Calculated properties

Task: estimate the rSCAN result for a neutral aluminum monovacancy (next to 1 As and 3 Sb) in Al2AsSb (space group R3m) (28 atoms per supercell).
Answer: maximum site-projected spin moment 0.105 Bohr magnetons

Q: What does DFT (PBE) give for InGaP2 (space group P3m1)?
A: The cell parameter a is 4.040 Å, the unit-cell parameter c is 6.675 Å, the crystallographic density Dx is 4.337 g/cm3, the mean NN distance is 2.437 Å and the closest atom–atom distance is 2.387 Å.

Task: estimate the DFT (PBEsol) result for ZrTi4N5 (space group I4/m).
Answer: cell parameter a 6.775 Å and unit-cell parameter c 4.292 Å

Task: estimate the revPBE+D3(BJ) result for the (100) surface of GeSiO4 (space group P-421m) (8.6 Å film) (remark: doubtful: it includes the strain energy of another functional's geometry).
Answer: surface formation energy 1.41 J m⁻²

Q: What does DFT (PBEsol) give for cubic lithium bismuthide (space group Fm-3m)?
A: The calculated widest DOS gap near the Fermi level EF is 0.409 eV and the calculated gap between the highest occupied and lowest unoccupied levels is 0.409 eV.
Experimentally, it has a band gap of 0.7 eV (thermal gap).

Task: estimate the DFT (PBE) result for the (001) face of copper (space group Fm-3m) (slab thickness = 3.6 Å).
Answer: electronic density of states near the Fermi level (within about 0.2 eV) 0.342 states/eV per atom

Task: estimate the PET-OMat-S (machine-learned potential) result for NaCoO2 (space group Pmmn) (remark: doubtful: it relaxed to a cell whose proportions differ from the given one's by over 8%).
Answer: atomic volume 10.6 Å^3/atom

Q: What does DFT (PBE) give for the (001) face of Ag2CuAl2 (space group C2/m) (slab thickness = 9.3 Å)?
A: The mean NN distance is 2.654 Å, the slab thickness between the outermost nuclei is 7.775 Å and the closest atom–atom distance is 2.611 Å.

Task: estimate the MACE-MPA-0+D3(BJ) (machine-learned potential) result for a 2D slab of rhombohedral bismuth triiodide (1-layer slab).
Answer: E_f -0.76 eV/atom

Q: What does DFT (PBE) give for the (110) face of niobium nitride (space group I4_1md) (slab thickness = 6.2 Å)?
A: The surface formation energy is 2.73 J m⁻².

Q: What does HSE06 hybrid DFT give for a sheet of BiSbSe2Te (space group R3m) (1 layer) (remark: doubtful)?
A: The ionisation energy is 6.02 eV.

Q: What does rev-vdW-DF2 give for a 2D slab of α-germanium monosulfide (2-layer-thick film)?
A: The directionally averaged hole effective mass (harmonic mean) is 1.381 m₀.